We ran rVV10 on Pd2Se3 (R-3m) (at 1 GPa) and found that its N(E) within ~0.2 eV of E_F is 0.573 states/eV per atom.